vdW-DF2 run on monoclinic V2Se3 (Cm), manganese-on-vanadium substitution (Mn_{V}) (site 2 of 3), 1 out of 12 (remark: doubtful: it includes the strain energy of another functional's geometry) finished: energy of substitution = -1.6 eV
DFT-PBEsol run on tetragonal Ba3NiO5 (I4/mcm), fluorine-on-oxygen substitution (F_{O}) (next to 6 Ba), 1 out of 20 finished: energy of substitution = -3.3 eV
DFT-HSE06 run on GeAsSe, silicon-on-arsenic substitution (Si_{As}) in a sheet, 1 out of 12 (remark: doubtful: it includes the strain energy of another functional's geometry) finished: energy of substitution = 1.7 eV
BLYP run on tetragonal Ti2Rh (I4/mmm), gold-on-titanium substitution (Au_{Ti}), 1 out of 18 (remark: doubtful: it includes the strain energy of another functional's geometry) finished: energy of substitution = 0.8 eV
optB88-vdW run on trigonal YNi3AuB (P-31m), gallium-on-boron substitution (Ga_{B}), 1 out of 6 (remark: doubtful: it includes the strain energy of another functional's geometry) finished: energy of substitution = 1.7 eV
DFT-PBEsol run on monoclinic MgO8Cl2 (P21/c), fluorine-on-oxygen substitution (F_{O}) (site 4 of 4), 1 out of 32 finished: energy of substitution = -0.3 eV
r2SCAN+rVV10 run on powellite (CaMoO4), palladium-on-calcium substitution (Pd_{Ca}), 1 out of 4 finished: energy of substitution = 8.4 eV
MACE-MPA-0 (machine-learned potential) run on monoclinic Pb4Sn2S5Se (Pm), phosphorus-on-sulfur substitution (P_{S}) (site 1 of 5), 1 out of 20 (remark: doubtful: it includes the strain energy of another functional's geometry) finished: energy of substitution = 1.4 eV
DFT-r2SCAN run on HgZn3Se2Te2 (R3m), Fe substituting for Zn (site 2 of 3), 1 in 12 (remark: doubtful: the run may have ended in a false, metastable or unconverged electronic or spin state) finished: energy of substitution = 1.3 eV
SevenNet-0+D3(BJ) (machine-learned potential) run on ScAlO3 perovskite (Pnma), Ti substituting for Sc, 1 in 8 finished: energy of substitution = 2.1 eV
r2SCAN-L run on rhombohedral La4Ti3O12 (R-3), barium-on-lanthanum substitution (Ba_{La}) (6-fold site), 1 out of 12 (remark: doubtful: it includes the strain energy of another functional's geometry) finished: energy of substitution = 4.0 eV
r2SCAN+rVV10 run on cubic ScRhTe (F-43m), platinum-on-rhodium substitution (Pt_{Rh}), 1 out of 8 finished: energy of substitution = 0.9 eV
PET-OMat-S (machine-learned potential) run on monoclinic Pb3Cd2S5 (C2/m), antimony-on-lead substitution (Sb_{Pb}) (site 1 of 2), 1 out of 9 finished: energy of substitution = 1.0 eV
DFT-r2SCAN run on Ti3SiO8 (Pm), Hf substituting for Ti (site 3 of 3), 1 in 6 finished: energy of substitution = -0.9 eV
SevenNet-l3i5 (machine-learned potential) run on orthorhombic CdHg6SeTe6 (Imm2), gallium-on-mercury substitution (Ga_{Hg}) (site 1 of 3), 1 out of 12 finished: energy of substitution = -0.3 eV
DFT-r2SCAN run on monoclinic VPt2Se4Te2 (C2/m), bismuth-on-tellurium substitution (Bi_{Te}), 1 out of 6 (remark: doubtful: it includes the strain energy of another functional's geometry) finished: energy of substitution = 0.3 eV
DFT-PBEsol run on monoclinic Y5Ge2O12 (C2/m), sulfur-on-oxygen substitution (S_{O}) (site 3 of 4), 1 out of 24 finished: energy of substitution = 1.6 eV
DFT-r2SCAN run on rhombohedral Ba6IrPt2 (R-3), calcium-on-barium substitution (Ca_{Ba}), 1 out of 24 finished: energy of substitution = 0.1 eV
PET-MAD-S 1.6 (machine-learned potential) run on cubic YPtPdIn (F-43m), copper-on-platinum substitution (Cu_{Pt}), 1 out of 8 finished: energy of substitution = 1.5 eV
PET-OMat-S (machine-learned potential) run on rhombohedral FeNi4 (R-3m), cobalt-on-nickel substitution (Co_{Ni}) (next to 3 Fe and 9 Ni), 1 out of 28 finished: energy of substitution = 0.1 eV
BEEF-vdW run on tetragonal Y2Cu4GaAl3 (P-4m2), germanium-on-gallium substitution (Ge_{Ga}), 1 out of 4 (remark: doubtful: it includes the strain energy of another functional's geometry) finished: energy of substitution = 0.0 eV
DFT (LDA) run on tetragonal Ru2ZnO6 (P42/mnm), molybdenum-on-ruthenium substitution (Mo_{Ru}), 1 out of 8 (remark: doubtful: it includes the strain energy of another functional's geometry) finished: energy of substitution = -3.5 eV
DFT-HSE06 run on tetragonal Sc4TiAl3 (P4/mmm), lutetium-on-scandium substitution (Lu_{Sc}), 1 out of 16 finished: energy of substitution = 0.2 eV
DFT-r2SCAN run on trigonal TiCoSi (P31m), rhodium-on-silicon substitution (Rh_{Si}) (next to 6 Co and 3 Ti), 1 out of 9 finished: energy of substitution = 2.0 eV